| Compound | Symmetry | Case | Theory | Remark | Result |
|---|---|---|---|---|---|
| wurtzite GaN with Li on 4.17% of the cation sites and Ti on 8.33% of the cation sites | - | stress-free, one quasi-random Ga42Ti4Li2N48 cell | HSE06 hybrid DFT | not checked against measurements | static permittivity perpendicular to c (at fixed strain) 10.04; static permittivity along c (at fixed strain) 11.32 |
| gas-phase reaction [V(SMe)4]2 → 2 V(SMe)4 | - | - | ωB97M-V//PBE0-D3(BJ) | not checked against measurements; a ground state's spin is unsure | dissociation enthalpy at 298 K 112.8 kJ/mol; Gibbs energy of reaction at 298 K and 1 bar 43 kJ/mol; Gibbs energy of reaction at 500 K and 1 bar 2 kJ/mol; Gibbs energy of reaction at 700 K and 1 bar -37 kJ/mol |
| Q³ α-cristobalite SiO2(101) surface (4.9 SiOH nm⁻²) | - | band of the antisymmetric Si-Cl stretch of Cl bonded to Si (mixed with the skeletal bend at Si bonded to three Cl and O; 2 modes per cell) at the reacting site after the step Hf-O-H* + SiCl4 → Hf-O-SiCl3* + HCl (earlier: HfCl4 binds at O-H and loses Cl as HCl, then H2O replaces the grafted group's Cl with OH, releasing HCl (three times)), cell area 1.6 nm² | DFT (PBEsol) | such values missed their lab check in r2SCAN+rVV10; the product may have lower forms | harmonic wavenumber (intensity-weighted mean) 599 cm-1 |
| β-Si3N4 | - | hydrogen–phosphorus complex (H_{i}–P_{Si}), spin magnetic moments of 1 and 0 μB in charge states +1 and 0, respectively | HISS + one-dimensional multiphonon theory with HSE06 coupling | it has rearranged away from the named sites; one charge is never the lowest (negative U); such values missed their lab check badly, and real capture can be far faster | direct multiphonon capture cross-section at 300 K (hole capture at charge 0) 2.5e-16 cm² |
| the reaction TiBr4* + SiCl3* → TiBr3* + SiBrCl3* on Si/Ti-terminated C54-TiSi2(131) (axes a < b < c) | - | - | harmonic transition-state theory on rev-vdW-DF2 | this method missed its lab check on barriers; close to its periodic image, so may depend on the cell's size; further bonds break past the saddle | log10 of the forward rate constant in s⁻¹ (200 °C, per site at unit coverages) -4.4; log10 of the forward rate constant in s⁻¹ (300 °C, per site at unit coverages) -1.1; log10 of the forward rate constant in s⁻¹ (400 °C, per site at unit coverages) 1.1; log10 of the backward rate constant in s⁻¹ (300 °C, per site at unit coverages) 13.1 |
| Cl_O in amorphous In-Ga-Zn-O (In:Ga:Zn = 2:3:1) | - | O site originally coordinated by Ga (1.83 Å) and two In (2.01 and 2.33 Å) | HSE06 (relaxed in HSE06) | a learned potential made the glass; not checked against measurements; one site in one model | reaction energy of filling the O vacancy (negative if favourable) (from ½Cl2, charge 0 when empty and +1 when filled, Fermi level at the conduction band minimum) -0.20 eV; reaction energy of filling the O vacancy (negative if favourable) (from ½Cl2, charge +2 when empty and +1 when filled, Fermi level at the conduction band minimum) -2.14 eV |
| pseudomorphic W on bare TiC(100) | - | - | DFT (PBEsol) | the same calculation in r2SCAN+rVV10 missed its lab check on wetting | energy per atom to add monolayer 1 from the unstrained bulk metal (negative if it wets) 1.65 eV; energy per atom to add monolayer 2 from the unstrained bulk metal -0.08 eV; energy per atom to add monolayer 3 from the unstrained bulk metal 0.36 eV; change in surface energy from the first monolayer, against the bulk metal 2.83 J/m²; binding energy per atom of the first monolayer against free atoms (positive if bound) 7.49 eV |
| amorphous indium gallium zinc oxide with an atomic ratio of In:Ga:Zn = 1:1:2 | - | O atom (bonded to 1 Ga and 2 Zn at 1.80 to 1.89 Å), quenched, defect-free, sample ID 3 | LAK on r2SCAN geometries | such values missed their lab check; a learned potential made the glass | quadrupole coupling C_Q of ¹⁷O 4.51 MHz |
| 4H-SiC | P63mc | beryllium atom occupying a silicon lattice site (Be_{Si}), 4H polytype, Si(h) site, q = -2, no phonon-carrier scattering, directionally averaged | r2SCAN + T-matrix and Boltzmann transport | this method missed its lab check on dopants that give free carriers; the defect's scattering is probably a little low; the change in the bonds probably reaches beyond the atoms calculated | lattice thermal conductivity at 300 K (1e17 defects/cm³) 429 W/(m K); lattice thermal conductivity at 300 K (1e18 defects/cm³) 427 W/(m K); lattice thermal conductivity at 300 K (1e19 defects/cm³) 415 W/(m K); lattice thermal conductivity at 300 K (1e20 defects/cm³) 339 W/(m K); lattice thermal conductivity at 300 K (1e21 defects/cm³) 182 W/(m K) |
| bare RuAl(110) | - | O atom (bonded to C, and to Ru of the surface; one of 3 alike) of intact adsorbed tricarbonyl(1,3-cyclohexadiene)ruthenium, coverage 1.00 per nm² | RPBE ΔSCF on r2SCAN+rVV10 geometries | not checked against measurements | core-level O 1s binding-energy shift (relative to O bonded to C in gaseous Ru(chd)(CO)3, after adding the adsorbate-free surface's work function) -3.47 eV |
| Al3 Sc1 | Pm-3m | free-standing 0.71 nm thick (111) film, 3-atomic-layer slab, ordered N adsorption on the top side at a coverage of 3.5 × 10¹⁴ atoms/cm² | PBEsol on rescaled r2SCAN geometries | this method missed its lab check on elements' work functions | work function (mean of the top and bottom faces) 4.49 eV |
| 2×1-reconstructed Si(100) with both atoms of each dimer terminated by one H apiece | - | reaction Si-H* + MoCl5 → Si-Cl* + MoHCl4, 1.18 nm² supercell | rev-vdW-DF2//r2SCAN+rVV10 | r2SCAN+rVV10 missed its lab check on barriers | activation barrier (from the adsorbed state) 0.65 eV; transition-state energy (relative to the separated reactants) -0.06 eV |
| gaseous Ge(NCO)4⁻ | - | doublet, anion of: tetrakis(isocyanato)germane | ωB97X-D3(BJ) | - | shortest Ge-N distance (center to ligand) 1.870 Å; longest Ge-N distance (center to ligand) 2.020 Å; smallest N-Ge-N angle 94 degrees; largest N-Ge-N angle 166 degrees |
| gas-phase dissociation Se(vinyl)Cl⁺ → Se(vinyl) + Cl⁺ | - | - | ωB97M-V//ωB97X-D3(BJ) | not checked against measurements | dissociation energy at 0 K 6.96 eV |
| cyclo[C(CH2CH3)CHCH(O)CHCH]* + O* → cyclo[C(CHCH3)CHCH(O)CHCH]* + OH* on Ru(10-11) | - | - | harmonic transition-state theory on RPBE//rev-vdW-DF2 | - | log10 of the forward rate constant in s⁻¹ (200 °C, per site at unit coverages) -1.3; log10 of the forward rate constant in s⁻¹ (300 °C, per site at unit coverages) 1.2; log10 of the forward rate constant in s⁻¹ (400 °C, per site at unit coverages) 2.9; log10 of the backward rate constant in s⁻¹ (300 °C, per site at unit coverages) 3.1 |
| non-crystalline InGaZnO4 formed by cooling at 270 kelvin per picosecond | - | In atom (bonded to 5 O; to 6 O without the defect; 2.59 Å from the defect) at an O vacancy holding one H (charge -1; as H on metal; the missing O was bonded to 1 In, 1 Ga and 2 Zn; nearest metals Zn at 1.7 Å, Zn at 1.8 Å, Ga at 1.8 Å, In at 2.6 Å and Zn at 3.3 Å) | r2SCAN meta-GGA | not checked against measurements; a learned potential made the glass; it may ionize in a larger cell; metals trap two of the electrons, and in HSE06 such forms are almost never as stable as charge +1; without the cell's charged background, about 0.2 eV higher per unit of positive charge; with the core hole its sign may differ | initial-state In 1s binding-energy shift (relative to its element's mean in the defect-free film) -0.03 eV; initial-state In 1s binding-energy shift (relative to the same atom without the defect) 0.03 eV |